amorphous InGaZnO4 of low density (5.53 g/cm³), Ga atom (bonded to 4 O; 3.65 Å from the defect) at an O vacancy (charge +2; the missing O was bonded to 2 In and 2 Ga; nearest metals In at 2.3 Å, Ga at 2.5 Å, In at 2.6 Å, Ga at 3.0 Å and Ga at 3.3 Å) / LAK on r2SCAN geometries (remark: such values missed their lab check; a learned potential made the glass) / NQCC C_Q for Ga-71: 22.7 MHz